Computed values

Task: estimate the DFT (r2SCAN) result for interstitial C at the 30° Shockley partial in Ge (Fd-3m) (Burgers vector 1/6⟨112⟩, line along ⟨110⟩, glide plane (111), core structure: glide set, with its core atoms paired along the line, one defect per 16.1 Å of line).
Answer: distance from C to its nearest atom (at the core, charge -1) 1.93 Å, Löwdin charge of C (at the core, charge -1) -0.61 e, Hirshfeld moment of C (at the core, charge -1) 0.49 μB, distance of its best site from the core's centre (charge -1) 1.9 Å and excess Voronoi volume of its best site in the clean core (charge -1) 3.3 %